Calculated properties

amorphous phase of InGaZnO4 (3 K/ps quench), In atom (bonded to 5 O at 2.05 to 2.35 Å), no defects, quench #5; LAK on r²SCAN geometries (remark: such values missed their lab check, which had only other elements; a learned potential made the glass); nuclear quadrupole interaction constant C_Q(¹¹⁵In) -294 MHz